DFT results

monoclinic GeInN₄YZn in C2 by TASK => median optical transition energy 7.315 eV